Computed values

With DFT (PBEsol), we obtain for KAlF4 in I-4m2 (+4.5% shear strain between [100] and [001]) a theoretical minimum direct energy gap of 6.400 eV.